Computed values

In$_2$Se$_3$S$_2$ (Cm) by DFT (LDA) (remark: doubtful: it includes the strain energy of another functional's geometry) → excess enthalpy over a mechanical mixture of C2/m In$_2$Se$_5$ and C2/m In$_2$S$_5$ 17.29 meV atom⁻¹